Computed values

Within r²SCAN, Al3Ru2Re3V2 in R-3m, rhombohedral (spin-paired calculation) is found to have a rigidity modulus of 109 GPa and a Young's modulus E of 286 GPa.
GaF3 in R-3c was studied in GGA-PBE, where its rigidity modulus equals 43 GPa and its Young's modulus E equals 92 GPa.
YGd3SbAs3 in Pm-3m, cubic was studied in r²SCAN, where its rigidity modulus equals 50 GPa and its Young's modulus E equals 122 GPa.
Within r²SCAN, VNbC2 in R-3m, rhombohedral is found to have a rigidity modulus of 213 GPa and a Young's modulus E of 512 GPa.